Simulation summary

r2SCAN+D3(BJ) gives an ultrathin sheet of rhombohedral MgGa<sub>2</sub>Te<sub>4</sub> in #166 (2-layer stack) an E<sub>vac</sub> − E<sub>CBM</sub> of 4.2 eV.

r2SCAN predicts that monoclinic Hg<sub>4</sub>S<sub>3</sub>Te in #6 has a unit-cell parameter a of 7.053 Å, a lattice parameter b of 4.302 Å, a length of lattice vector c of 7.450 Å, a D<sub>calc</sub> of 7.539 g cm⁻³, an average nearest-neighbour interatomic distance of 2.594 Å and an average nearest-neighbor distance around Te (CN = 4) of 2.795 Å.

PBEsol gives Mo substituting for Ta in Ti3Ta2C4 in C2/m (1 in 6) a substitution energy E<sub>sub</sub> of 0.7 eV.

r2SCAN+SOC gives the point defect V<sub>Pt</sub><sup>0</sup> in rhombohedral BaRhPt<sub>2</sub>Ga<sub>4</sub> in #166 (calculated in a cell of 32 atoms) a density of electronic states g(E) within roughly 0.4 eV on either side of the Fermi level of 0.385 states/eV per atom.

HSE06 gives the point defect Ti<sub>Mo</sub> in hexagonal NbMoAlC in #186 (on 1 of 8 sublattice sites) a density of electronic states g(E) within roughly 0.4 eV on either side of the Fermi level of 0.316 states/eV per atom.

PBEsol gives a (001)-cut slab of BaSnBi<sub>2</sub> (about 9 Å thick, orientation given in the ordered crystal's axes, with phosphorus in place of the outermost bismuth) (remark: doubtful: the cells may differ in a second way, such as a distortion that only some of them made, so their differences needn't come from the stated change) an out-of-plane distance between the outermost atoms of 6.262 Å.

r2SCAN predicts that the point defect O<sub>i</sub><sup>0</sup> in tetragonal Ca<sub>2</sub>La<sub>4</sub>As<sub>3</sub>N<sub>2</sub> in #139 (supercell size: 33 atoms, reference: pure elements) has an energy of formation of -3.4 eV.

vdW-DF2 predicts that trigonal Sn<sub>2</sub>PtSe<sub>6</sub> in #162 has a cell volume per atom of 28 A^3/atom.

HSE06 predicts that stannite-type Cu<sub>2</sub>HgSiTe<sub>4</sub> has a theoretical largest spacing between adjacent energy levels near the Fermi level of 0.893 eV and a theoretical E<sub>LUMO</sub> − E<sub>HOMO</sub> of 0.893 eV.

r2SCAN predicts that the point defect V<sub>Y</sub><sup>0</sup> (next to 5 Co and 2 Zn) in orthorhombic Y<sub>4</sub>Co<sub>3</sub>Zn in #25 (calculated in a cell of 32 atoms) has an avg. 1NN radial relaxation around the defect (+ outward, − inward) of 0.010 Å and a maximum displacement of a host atom from its unrelaxed position of 0.190 Å.

r2SCAN gives monoclinic Ta<sub>2</sub>Ti<sub>3</sub>NbW<sub>8</sub>Cr<sub>2</sub> in #6 a D<sub>calc</sub> of 14.33 g cm⁻³, an average nearest-neighbour interatomic distance of 2.642 Å, a unit-cell parameter a of 7.668 Å, a lattice parameter b of 4.483 Å, a length of lattice vector c of 7.781 Å and a conventional unit cell angle β of 109.7 degrees.

PBEsol gives trigonal Ag<sub>2</sub>Al<sub>7</sub> in #162 (remark: doubtful) a density of electronic states g(E) within roughly 0.2 eV on either side of the Fermi level of 0.310 states/eV per atom.

PBEsol gives the (110) surface of Cd2SeTe in I-42d (8.9 Å film) a surface formation energy of 0.3 J m⁻².

r2SCAN+SOC gives a neutral In interstitial in Zr4InN3 in P63/mmc (48-atom cell, from the pure elements) an energy of formation of 4.1 eV.

LDA predicts that a sheet of TlCrO2Cl2 in Pmm2 (1 layer) has a cleaving energy of 0.2 J m⁻².

PET-OMat-S+D3(BJ) (machine-learned potential) gives monoclinic K<sub>3</sub>Na<sub>3</sub>Pt<sub>3</sub>SbTe<sub>5</sub> in #8 (middle one of the dopant pairs) a pair interaction energy (negative = attractive) of 0.062 eV.

PBEsol gives tetragonal Sc<sub>3</sub>RuPt<sub>2</sub>(110) surface in #123 (4.6 Å thick film) a work function Φ of 3.8 eV.

HSE06 predicts that the point defect Mo<sub>Cr</sub> (site 1 of 2) in tetragonal AgBiCr<sub>2</sub>O<sub>8</sub> in #82 (on 1 of 8 sublattice sites) has a theoretical largest spacing between adjacent energy levels near the Fermi level of 2.537 eV and a theoretical E<sub>LUMO</sub> − E<sub>HOMO</sub> of 2.537 eV.

r2SCAN+rVV10 predicts that the point defect V<sub>Ni</sub><sup>0</sup> (site 1 of 3) in tetragonal La<sub>2</sub>Ni<sub>4</sub>GeSi<sub>3</sub> in #115 (calculated in a cell of 30 atoms) has a density of electronic states g(E) within roughly 0.4 eV on either side of the Fermi level of 0.565 states/eV per atom.

r2SCAN predicts that orthorhombic Sc<sub>6</sub>Zn<sub>5</sub>Si(010) surface in #65 (21.0 Å thick film) has an average nearest-neighbour interatomic distance of 2.825 Å, a film thickness t from the outermost nuclear positions of 19.03 Å and a shortest nearest-neighbor distance of 2.787 Å.

PBEsol+DMFT predicts that monoclinic NiVO<sub>4</sub>(001) surface in #12 (6.0 Å thick film) has a maximum long-time d-shell magnetic moment in the paramagnetic phase of 1.054 Bohr magnetons and a largest instantaneous d-shell moment m<sub>inst</sub> of 1.419 Bohr magnetons.

HISS gives cubic La<sub>6</sub>In<sub>2</sub>N(111) surface in #225 (17.5 Å thick film) a theoretical band gap of 0.0 eV.

LDA predicts that the point defect Ag<sub>Mo</sub> in MAX-phase Mo<sub>2</sub>GaC (dopant: Ag, 25%) has a density of electronic states g(E) within roughly 0.4 eV on either side of the Fermi level of 0.608 states/eV per atom.

HSE06 predicts that monoclinic SrSiAs<sub>2</sub>O<sub>8</sub>(100) surface in #12 (3.9 Å thick film) has an E<sub>vac</sub> − E<sub>CBM</sub> of 5.5 eV.